Calculated properties

Co2GaAl4 (Cmcm)
functional: DFT (r2SCAN)
magnetic moment: 0.00 μB/atom

AsB6 (R-3m)
functional: r2SCAN+rVV10
density: 3.61 g/cm³
energy above competing phases: -177 meV/atom
cohesive energy: 6.05 eV/atom
measured: density 3.59 g/cm³ (boron carbide type, rhombohedral, 300 K, pycnometric)